First-principles data

1. monoclinic Mg3Pd7 [No. 12]: DFT (r2SCAN) 4d orbital population per Pd atom (occupied states) 9.5, occupied Pd 4d band center relative to the Fermi level -2.49 eV